| formula | symmetry | system | method | vacuum work function [eV] |
|---|---|---|---|---|
| SrPt₂Ge₂ | P2₁/c, No. 14 | (001) slab | r²SCAN | 3.9 |